Simulation summary

[HSE] MgS2 in Pa-3: optical dielectric constant = 4.99, refractive index n = 2.23, optical birefringence = 0.000, sub-gap reflectivity R = 0.145, electronic polarizability = 7.76 Å³ per formula unit
[HSE] ZnSe2O5 (zinc diselenite) in Pbcn, #60: optical dielectric constant = 3.64, refractive index n = 1.91, optical birefringence = 0.040, sub-gap reflectivity R = 0.098, electronic polarizability = 12.0 Å³ per formula unit